formula, system, functional, remark, result, experimental value
rock-salt MgS, under biaxial strain of -1% in the (001) plane, RPBE, -, hole effective mass m_h* harmonically averaged over directions 0.514 m_e; strain energy per atom 1.758 meV per atom; average of the two in-plane principal stresses (tension taken as positive) -1.524 GPa, -
cuprite (Cu2O), "+1.5% strain along [001], no Poisson relaxation", PET-OMat-S (machine-learned potential), without LO-TO splitting, ω_max(Γ) 607 cm-1, unstrained Cu2O (Pn-3m): highest zone-centre phonon 79 meV (Γ4- (Γ15-) mode)